Computed values

In4Se3S [R3m]
functional: PBE+D3(BJ)
remark: doubtful: the cell and its end members may not have kept one structure
energy of mixing from InSe and InS in the R3m structure: 4.374 meV/atom

In$_{2}$SeS [#160]
functional: LDA
remark: doubtful: it includes the strain energy of another functional's geometry
energy of mixing from InSe and InS in the R3m structure: 6.467 meV/atom

In$_{4}$SeS$_{3}$ [#160]
functional: MACE-MPA-0+D3(BJ) (machine-learned potential)
remark: doubtful: the cell and its end members may not have kept one structure
energy of mixing from InSe and InS in the R3m structure: 8.814 meV/atom